Simulation summary

1. (100) WMo2O6 surface (space group P42/mnm), 9.8 Å slab: r2SCAN surface energy σ 1.5 J/m^2
2. BaCaHgBi2 (space group Cmc21), (010) surface, 9.3 Å film: SevenNet-l3i5 (machine-learned potential) surface energy σ 0.3 J/m^2
3. Y2Ni6B (space group Fm-3m), (111) surface, 17.8 Å film: r2SCAN (remark: doubtful: the average over energy may be far from the value at the Fermi level itself, and can even change the other way) average DOS within approximately ±0.2 eV of the Fermi level 0.517 states/eV per atom
4. Y3Ge4 (space group Cmcm): PET-MAD-S 1.6 (machine-learned potential) formation energy per atom -0.9 eV atom⁻¹
5. CsNaMg2Sb2 (space group P4mm), tin dopant on an antimony site (Sn_Sb) (site 2 of 2), substituted fraction x = 1/8: HSE06 (remark: doubtful) theoretical width of the largest electronic gap close to EF 0.638 eV, total magnetic moment per cell 1 μ_B
6. (101) Mg2Sc2Ir4B surface (space group I4/mmm), 18.7 Å slab: HSE06 (remark: doubtful: it includes the strain energy of another functional's geometry) surface energy σ 1.7 J/m^2
7. Y6CuSe3S2 (space group C2/m), phosphorus dopant on a sulfur site (P_S), substituted fraction x = 1/8: SG4 (remark: doubtful: it includes the strain energy of another functional's geometry) substitution energy 0.7 eV
8. chalcopyrite cadmium germanium phosphide (space group I-42d), tellurium dopant on a phosphorus site (Te_P), substituted fraction x = 1/16: rev-vdW-DF2 (remark: doubtful: it includes the strain energy of another functional's geometry) substitution energy 0.9 eV